DFT results

Formula & Space group & Case & Method & Remark & Result \\
\hline
triclinic KLi4TaO5 & P-1, triclinic & - & mBJ & doubtful & hole conductivity effective mass (directional harmonic mean) 2.774 m₀ \\
B20 CoSi & - & (0 0 1) face, film thickness 13.3 Å & PET-OMat-S (machine-learned potential) & - & specific surface energy 1.88 J/m2 \\
O1-CoO2 & P-3m1 & sheet, 1 layer & r2SCAN+D3(BJ) & - & cleaving energy 0.36 J/m2 \\
SrAg4CdO4 & C2 & neutral Ag vacancy (site 2 of 2), 30-atom cell & PBE & - & calculated largest gap near E_F 0.649 eV; calculated highest occupied to lowest unoccupied eigenvalue gap 0.000 eV \\